ordered Mg0.5Zn0.5Lu (No. 123) by MACE-MPA-0 (machine-learned potential) -> elastic constant C44 42.42 GPa, Poisson's ratio (Hill average) 0.272, longitudinal speed of sound in a polycrystal 3.292 km/s, transverse speed of sound in a polycrystal 1.843 km/s, elastic Debye temperature 212.7 K
ordered Ba0.25Sr0.75Te (No. 65) by PET-MAD-S 1.6 (machine-learned potential) -> shear modulus (Hill average) 20.41 GPa, Young's modulus (Hill average) 51.08 GPa, Poisson's ratio (Hill average) 0.252, longitudinal speed of sound in a polycrystal 3.561 km/s, transverse speed of sound in a polycrystal 2.052 km/s, elastic Debye temperature 200.0 K
CdHg3O4 (Pm), -2% biaxial strain in the (010) plane by HSEsol+SOC -> computed band gap 1.45 eV
HgI2Br (No. 1) by rVV10 -> shear modulus (Hill average) 4.60 GPa, Young's modulus (Hill average) 12.42 GPa, highest zone-centre vibration of the computed cell 205.6 cm⁻¹, Poisson's ratio (Hill average) 0.349